Task: estimate the r²SCAN0 result for α-Dy₂S₃.
Answer: formation energy -2.5 eV/atom